When an N atom (in C8H23N2Si; bonded to H, 2 C and Si; donating an H bond to O) of reacted SiH2(NEt2)2 (turned into C8H23N2Si (with H from the slab, on Ga and O)) on non-crystalline InGaZnO4 carrying 6.9 OH per nm² of surface (surface coverage 0.43 nm⁻²) is calculated with PBEsol ΔSCF on r2SCAN+rVV10 geometries (remark: not checked against measurements; one small patch, and a learned potential made the glass; the surface is metastable, as it has a lower form; other products may be lower), the N 1s core-level BE shift referenced to N bonded to 2 C and Si in the isolated BDEAS precursor is 0.76 eV.